## amorphous ternary oxide containing gallium and zinc in a mole ratio of 2 to 1, Ga atom (bonded to 4 O; 3.11 Å from the defect) at an O vacancy holding one H (charge -1; as H on metal; the missing O was bonded to 2 Ga and 1 Zn; nearest metals Ga at 1.6 Å, Zn at 1.8 Å, Ga at 3.1 Å, Zn at 3.4 Å and Ga at 3.5 Å)
r²SCAN results
remark: such values missed their lab check; a learned potential made the glass; metals trap two of the electrons
⁷¹Ga NMR quadrupolar coupling parameter C_Q: 17.7 MHz
electric-field-gradient (EFG) asymmetry η: 0.14

## amorphous Ga2O3, Ga atom (bonded to 5 O at 1.83 to 2.25 Å), defect-free, quenched sample 5
LAK on r2SCAN geometries results
remark: such values missed their lab check; a learned potential made the glass
⁷¹Ga NMR quadrupolar coupling parameter C_Q: -19.7 MHz

## amorphous ternary oxide containing indium and gallium in a mole ratio of 1 to 5, Ga atom (bonded to 5 O; 3.87 Å from the defect) at an O vacancy holding two H (charge +2; as one H on metal and a hydroxyl; the missing O was bonded to 3 Ga; nearest metals Ga at 1.9 Å, Ga at 1.9 Å, Ga at 3.1 Å, Ga at 3.8 Å and Ga at 3.9 Å)
LAK on r2SCAN geometries results
remark: such values missed their lab check; a learned potential made the glass
⁷¹Ga NMR quadrupolar coupling parameter C_Q: -31.5 MHz

## amorphous In-Ga-Zn-O (In:Ga:Zn = 1:4:1), Ga atom (bonded to 5 O at 1.84 to 2.12 Å), defect-free, quenched sample 8
r2SCAN with semicore states results
remark: such values missed their lab check; a learned potential made the glass
⁷¹Ga NMR quadrupolar coupling parameter C_Q: 9.3 MHz

## amorphous ternary oxide containing indium and gallium in a mole ratio of 1 to 2, Ga atom (bonded to 4 O; 3.91 Å from the defect) at an O vacancy holding one H (charge +1; as H on metal; the missing O was bonded to 1 In and 2 Ga; nearest metals Ga at 1.9 Å, In at 2.2 Å, Ga at 2.3 Å, Ga at 3.1 Å and Ga at 3.7 Å)
HSE06 on r2SCAN geometries results
remark: such values missed their lab check; a learned potential made the glass
⁷¹Ga NMR quadrupolar coupling parameter C_Q: 10.7 MHz

## amorphous ternary oxide containing gallium and zinc in a mole ratio of 1 to 1, Ga atom (with a share of the trapped electrons; neighbours O at 1.87, 1.88 and 2.10 Å; nearest metal Zn at 2.62 Å; 1.49 Å from the defect) at an O vacancy (charge 0; the missing O was bonded to 1 Ga and 2 Zn; nearest metals Ga at 1.5 Å, Zn at 1.6 Å, Zn at 1.8 Å, Zn at 2.9 Å and Zn at 3.8 Å)
LAK on r2SCAN geometries results
remark: such values missed their lab check; a learned potential made the glass; the sign means little, as η is near 1
⁷¹Ga NMR quadrupolar coupling parameter C_Q: -29.0 MHz
electric-field-gradient (EFG) asymmetry η: 0.98